First-principles data

Formula  Space group  Case  Method  Result
MgSiSb₂  I4̄2d, No. 122  -  r2SCAN+rVV10  density 4.11 g/cm³; energy above competing phases 111 meV/atom; cohesive energy 3.15 eV/atom
AlBN₂  Pna2₁, No. 33  (210) surface plane  r2SCAN meta-GGA  surface energy 1.73 J/m²
Fe2PdAu  P4mm  -  r2SCAN meta-GGA  density 12.05 g/cm³; cohesive energy 4.25 eV/atom; states at Fermi level 0.787 per eV per atom
Ca6In2O  Fm-3m  -  r2SCAN meta-GGA  density 3.28 g/cm³; energy above competing phases 46 meV/atom; cohesive energy 3.24 eV/atom; states at Fermi level 0.50 per eV per atom
Sn₂CaLi₂Te₄  R3̄m, No. 166  -  r2SCAN meta-GGA  shear modulus 21 GPa; Young's modulus 54 GPa
Ba4V2O8Te  C2/m  -  r2SCAN meta-GGA  density 4.81 g/cm³; cohesive energy 5.77 eV/atom
TaLaC₂  Pnma, No. 62  -  r2SCAN meta-GGA  shear modulus 79 GPa; Young's modulus 202 GPa
Re₇CN₂  P6̄m2, No. 187  -  DFT (PBEsol)  net magnetic moment 0.00 μB per atom
GaZnLiSi₃S₃  Pmc2₁, No. 26  -  HSE06 hybrid DFT  calculated least direct gap 1.13 eV
Ti₃ScN₂  P6₃/mmc, No. 194  (101̄2) surface plane  r2SCAN meta-GGA  work function 3.39 eV
CuPt₂B  P6₃/mmc, No. 194  (101̄0) surface plane  r2SCAN meta-GGA  surface energy 1.31 J/m²
ordered Cd₀.₅Zn₀.₅S  Pna2₁, No. 33  substitutional Li impurity at the Zn site  r2SCAN, against HSE06's band edges  defect's acceptor level, above the valence-band top 0.37 eV; defect's deepest level, from the nearer band edge 0.37 eV; peak of the defect's emission 1.94 eV; defect's classical barrier to capture 2.58 eV
ScZr11N16  P-4  -  r2SCAN meta-GGA  bulk modulus 213 GPa
NiIr3  P63/mmc  -  r2SCAN meta-GGA  volume 13.5 Å³ per atom
hafnium(IV) nitride  C2/m, No. 12  -  DFT (PBEsol)  net magnetic moment 0.00 μB per atom
Rb2MgSnSe2S2  P-421m  -  r2SCAN+rVV10, with faces that a learned potential relaxed and DFT didn't  formation energy of a 5 nm particle, from slabs that a learned potential relaxed and DFT didn't -1.126 eV per atom